Ge2H6O2S (No. 63) by PBEsol+D3(BJ) -> calculated bandgap 3.0 eV